DFT results

When Ta4VC5 (C2/m) (at 6 GPa) is calculated with DFT-PBE, the cell volume per atom is 10.7 Å³/atom.